Task: estimate the rev-vdW-DF2 result for Ti(N(CH3)2)2(NH2)Cl2 adsorbed on N/Ti-terminated TiN(100).
Answer: longest Ti-Cl bond length within the adsorbate 2.46 Å

Task: estimate the rev-vdW-DF2 result for Ti(CH3)Cl3 adspecies on the Si termination of C54 TiSi2(111) (remark: some starts fell apart, so it may be short-lived).
Answer: longest Ti-Cl bond length within the adsorbate 2.41 Å